Computed values

According to optB88-vdW, ordered Ge0.5Si0.5O2 [Cmmm] (+1% uniaxial strain along [010]) has a strain energy of 1.203 meV atom⁻¹ and a tension-positive uniaxial stress of 4.275 GPa. At the MACE-MPA-0 (machine-learned potential) level, Cu3Au-type Pt3Ni (-3.6% biaxial strain in the (110) plane, other dimensions held) shows a strain energy of 72.36 meV atom⁻¹ and a mean biaxial stress (tension positive) of -24.36 GPa. According to GGA-PBE, LaAlO3 [Imma] (+1.2% biaxial strain in the (001) plane) has a strain energy of 3.725 meV atom⁻¹ and a mean biaxial stress (tension positive) of 4.446 GPa. According to PET-OMat-S (machine-learned potential), Li2N2S3O3 [C2] (-1% uniaxial strain along [100]) has a strain energy of 0.165 meV atom⁻¹ and a tension-positive uniaxial stress of -0.364 GPa. At the PW91 level, ordered PtGe0.5Si0.5 [Pmn2_1] (-1% biaxial strain in the (010) plane) (remark: doubtful: it includes the strain energy of another functional's geometry) shows a strain energy of 7.501 meV atom⁻¹. According to MACE-MPA-0 (machine-learned potential), Ta2WCo9 [R3m] (-0.75% uniaxial strain along [0001]) has a strain energy of 0.746 meV atom⁻¹ and a tension-positive uniaxial stress of -2.671 GPa. At the CHGNet 0.3.0 (machine-learned potential) level, TaCu2TlS4 [Ama2] (+2.4% biaxial strain in the (001) plane, other dimensions held) shows a strain energy of 2.291 meV atom⁻¹ and a mean biaxial stress (tension positive) of 0.546 GPa. According to GFN1-xTB (tight binding), ordered Sn0.2Si0.3Ge0.5 [R3m] (-0.75% biaxial strain in the (11-20) plane) has a strain energy of 1.043 meV atom⁻¹ and a mean biaxial stress (tension positive) of -0.875 GPa. According to PET-OMAD-S (machine-learned potential), GeSi2O6 [C2] (-2.4% biaxial strain in the (001) plane, other dimensions held) has a strain energy of 3.931 meV atom⁻¹ and a mean biaxial stress (tension positive) of -2.094 GPa. At the PBE+D3 level, hexagonal Li3P [P63/mmc] (+2% biaxial strain in the (0001) plane) shows a strain energy of 4.494 meV atom⁻¹ and a mean biaxial stress (tension positive) of 2.484 GPa. At the PET-MAD-S 1.6 (machine-learned potential) level, TiZrHfN3 [P3m1] (-2.4% biaxial strain in the (0001) plane) shows a strain energy of 15.28 meV atom⁻¹ and a mean biaxial stress (tension positive) of -9.335 GPa. According to PET-MAD-S 1.6 (machine-learned potential), ordered Li3P0.5As0.5 [P-6m2] (+4.5% biaxial strain in the (10-10) plane, other dimensions held) has a strain energy of 17.62 meV atom⁻¹ and a mean biaxial stress (tension positive) of 3.674 GPa. According to GGA-PBE, WCoP [Pnma] (+3% shear strain between [100] and [010]) has a strain energy of 4.995 meV atom⁻¹ and a shear stress τ of 4.312 GPa. At the SevenNet-0 (machine-learned potential) level, ordered Ta0.8Nb0.2C [R-3m] (+3% biaxial strain in the (0001) plane) shows a strain energy of 24.65 meV atom⁻¹ and a mean biaxial stress (tension positive) of 11.65 GPa. At the r²SCAN level, InGa5SbAs5 [P3m1] (+2% biaxial strain in the (0001) plane, other dimensions held) shows a strain energy of 8.750 meV atom⁻¹ and a mean biaxial stress (tension positive) of 2.868 GPa. According to GGA-PBE, ordered Ta0.75Nb0.25C [Pm-3m] (+1.6% biaxial strain in the (001) plane) (remark: doubtful) has a strain energy of 10.43 meV atom⁻¹. At the GGA-PBEsol level, BaAlBO3F2 [P-62c] (-0.75% uniaxial strain along [0001]) shows a strain energy of 0.460 meV atom⁻¹ and a tension-positive uniaxial stress of -0.654 GPa. At the MACE-MPA-0 (machine-learned potential) level, SnBi2PbO6 [R3] (+2% biaxial strain in the (10-10) plane) shows a strain energy of -1.376 meV atom⁻¹ and a mean biaxial stress (tension positive) of 0.133 GPa. According to MACE-MPA-0 (machine-learned potential), Ta7ZrC8 [I4/mmm] (-1.2% biaxial strain in the (001) plane) has a strain energy of 8.628 meV atom⁻¹ and a mean biaxial stress (tension positive) of -10.40 GPa. According to GGA-PBE, TiO2 [P6_222] (-2% biaxial strain in the (10-10) plane) has a strain energy of 4.674 meV atom⁻¹ and a mean biaxial stress (tension positive) of -1.715 GPa. According to EAM (force field), W5Mo2 [I4/mmm] (-1.2% biaxial strain in the (001) plane) has a strain energy of 7.818 meV atom⁻¹ and a mean biaxial stress (tension positive) of -6.601 GPa. According to GGA-PBE, a 2D sheet of Hf6S10TeSe (+2% biaxial strain in its plane) (remark: doubtful) has a strain energy of 7.914 meV atom⁻¹. According to BKS (force field), β-quartz SiO2 (+2% biaxial strain in the (10-10) plane) has a strain energy of 7.972 meV atom⁻¹ and a mean biaxial stress (tension positive) of 4.601 GPa. At the MACE-MPA-0 (machine-learned potential) level, NiCoSi4 [R-3m] (+0.75% uniaxial strain along [11-20]) shows a strain energy of 0.433 meV atom⁻¹ and a tension-positive uniaxial stress of 1.388 GPa. At the GGA-PBEsol level, SnHfZn2O6 [R3] (+2% biaxial strain in the (0001) plane, other dimensions held) (remark: doubtful: the cells may differ in a second way, such as a distortion that only some of them made, so their differences needn't come from the stated change) shows a strain energy of 11.11 meV atom⁻¹ and a mean biaxial stress (tension positive) of 6.476 GPa. At the MACE-MPA-0+D3(BJ) (machine-learned potential) level, ordered WS0.25Se1.75 [Pm] (+2.4% shear strain between [010] and [001]) shows a strain energy of 0.672 meV atom⁻¹ and a shear stress τ of 0.426 GPa. At the rVV10 level, SnVSe4 [P2/m] (-4.5% uniaxial strain along [010], other dimensions held) (remark: doubtful) shows a strain energy of 13.89 meV atom⁻¹. According to GFN1-xTB (tight binding), VNbTi2N4 [C2/m] (-0.8% biaxial strain in the (100) plane) has a strain energy of 1.298 meV atom⁻¹ and a mean biaxial stress (tension positive) of -3.527 GPa. According to PET-OMat-S (machine-learned potential), PbSi2 [C2/m] (+1.6% biaxial strain in the (001) plane, other dimensions held) has a strain energy of 5.349 meV atom⁻¹ and a mean biaxial stress (tension positive) of 1.958 GPa. According to GGA-PBE, Al8Cu3Ir [C222] (+3% biaxial strain in the (010) plane, other dimensions held) (remark: doubtful) has a strain energy of 20.12 meV atom⁻¹. At the PET-OMat-S (machine-learned potential) level, AlInPt [F-43m] (+3.6% biaxial strain in the (001) plane, other dimensions held) shows a strain energy of 33.63 meV atom⁻¹ and a mean biaxial stress (tension positive) of 6.819 GPa. According to PET-OMAD-S (machine-learned potential), RhRu [P2/m] (+0.75% biaxial strain in the (010) plane) has a strain energy of 2.858 meV atom⁻¹ and a mean biaxial stress (tension positive) of 4.473 GPa.